Simulation summary

crystal & case & method & remark & mean polar displacement Δ_Zr along a [angstrom] & b component of the average Zr polar displacement [angstrom] & c component of the average Zr polar displacement [angstrom] \\
\hline
perovskite SrZrO3 with 1 La for Sr and 1 N for O in 8 formula units & lowest arrangement found, stress-free, space group Pm, pseudocubic axes a ≤ b ≤ c & DFT (LDA) & not checked against measurements; includes local shifts around the defects & 0.000 & 0.005 & 0.000 \\
perovskite SrZrO3 with 2 Y for Zr and 1 O vacancy in 8 formula units & lowest arrangement found, stress-free, space group Pm, pseudocubic axes a ≤ b ≤ c & DFT-PBEsol & not checked against measurements; includes local shifts around the defects & 0.000 & 0.025 & 0.030 \\
perovskite SrZrO3 with 1 Bi for Sr and 1 K for Sr in 8 formula units & lowest arrangement found, stress-free, space group P1, pseudocubic axes a ≤ b ≤ c & r2SCAN+rVV10 & not checked against measurements; functionals give different space groups; includes local shifts around the defects & 0.024 & 0.026 & 0.019 \\
perovskite-phase BaZrO$_3$ with La occupying 1 of the Ba sites and N occupying 1 of the O sites in 8 formula units & most favorable arrangement found, cell and ions relaxed, space group P1, referred to pseudo-cubic axes a ≤ b ≤ c & DFT-PBEsol & not checked against measurements; functionals disagree on whether it's polar; includes local shifts around the defects & 0.012 & 0.024 & 0.001 \\
perovskite SrZrO3 with 2 Er for Zr and 1 O vacancy in 8 formula units & lowest arrangement found, stress-free, space group Pm, pseudocubic axes a ≤ b ≤ c & DFT-PBEsol & not checked against measurements; includes local shifts around the defects & 0.000 & 0.026 & 0.027 \\
8-formula-unit SrZrO$_3$ perovskite supercell with 1 Zn substituted for Sr & zero-stress equilibrium, Pm structure, pseudocubic a ≤ b ≤ c & r2SCAN+rVV10 & not checked against measurements; includes local shifts around the defects & 0.026 & 0.000 & 0.060 \\